Computed values

compound; symmetry; case; theory; shortest Ni–S separation, defect charge 0 [angstrom]; off-center displacement of Ni (charge state 0) [angstrom]
wurtzite cadmium sulfide; P63mc; Ni at the Cd position (Ni_Cd); HSE06; 2.34; 0.09